DFT results

formula  space group  system  theory  result
ScPtP  Pnma  -  r2SCAN  mean absorption of a small sphere in water from 400 to 700 nm 10.0 μm² per μm³
Ca2NiSi  Pnma  -  r2SCAN  mean absorption of a small sphere in water from 400 to 700 nm 21.4 μm² per μm³
Li3MgNi4O8  R-3m  -  r2SCAN  mean absorption of a small sphere in water from 400 to 700 nm 11.7 μm² per μm³
Sc2Mo  P4/nmm  wavelength: 633, thickness: 10  PBEsol  mean absorption of a small sphere in water from 400 to 700 nm 14.2 μm² per μm³; mean absorption of a small sphere in water from 700 to 1350 nm 4.9 μm² per μm³; mean ε2 of the transitions between bands from 800 to 2500 nm 51.3